Simulation summary

[RPBE] hexagonal TaSSe in P6̄m2, #187 (remark: doubtful: it includes the strain energy of another functional's geometry): energy relative to the ordered P63mc structure = 5.198 meV/atom
[GFN1-xTB (tight binding)] hexagonal WSSe in P6̄m2, #187, ordering with P6̄m2 symmetry, 30% of pairs unlike: energy relative to the ordered P63mc structure = -3.750 meV/atom
[PET-OMat-S (machine-learned potential)] trigonal ordered Mg₀.₅Cd₀.₅Se in P3m1, #156, ordering with P3m1 symmetry, 38% of pairs unlike: energy relative to the ordered P63mc structure = -0.711 meV/atom
[DFT-r2SCAN] orthorhombic ordered W₀.₂₅Mo₀.₇₅N in Cmce, #64 (remark: doubtful: it includes the strain energy of another functional's geometry): energy relative to the ordered P63mc structure = 23.30 meV/atom
[DFT-PBE] TaSiC2 in P3m1, P3m1 order with 38% unlike pairs (remark: doubtful: it includes the strain energy of another functional's geometry): energy relative to the ordered P63mc structure = -43.33 meV/atom
[PET-OMAD-S (machine-learned potential)] trigonal NbSiC₂ in P3m1, #156, ordering with P3m1 symmetry, 12% of pairs unlike: energy relative to the ordered P63mc structure = -117.6 meV/atom
[MACE-MPA-0 (machine-learned potential)] TiSiC2 in P3m1, P3m1 order with 12% unlike pairs: energy relative to the ordered P63mc structure = -61.26 meV/atom
[Stillinger-Weber (force field)] trigonal ordered ZnS₀.₅Se₀.₅ in P3m1, #156, ordering with P3m1 symmetry, 38% of pairs unlike: energy relative to the ordered P63mc structure = -1.104 meV/atom
[DFT-PBE] SnSiC2 in P3m1, P3m1 order with 25% unlike pairs: energy relative to the ordered P63mc structure = 16.77 meV/atom
[DFT-r2SCAN] HgMgSe2 in P3m1, P3m1 order with 38% unlike pairs: energy relative to the ordered P63mc structure = -3.592 meV/atom
[PET-OMat-S (machine-learned potential)] trigonal Al₂GaN₃ in P3m1, #156, ordering with P3m1 symmetry, 17% of pairs unlike: energy relative to the ordered P63mc structure = -0.370 meV/atom
[rSCAN] trigonal ZrSiC₂ in P3m1, #156, ordering with P3m1 symmetry, 25% of pairs unlike (remark: doubtful: it includes the strain energy of another functional's geometry): energy relative to the ordered P63mc structure = -36.18 meV/atom
[MACE-MPA-0 (machine-learned potential)] WAsBr in P3m1 (remark: doubtful: it includes the strain energy of another functional's geometry): energy relative to the ordered P63mc structure = 45.34 meV/atom
[PBE+D3(BJ)] MgZn2O3 in P3m1, P3m1 order with 33% unlike pairs (remark: doubtful: it includes the strain energy of another functional's geometry): energy relative to the ordered P63mc structure = -0.316 meV/atom
[RPBE] trigonal Ga₃PAs₂ in P3m1, #156, ordering with P3m1 symmetry, 17% of pairs unlike (remark: doubtful: it includes the strain energy of another functional's geometry): energy relative to the ordered P63mc structure = -0.378 meV/atom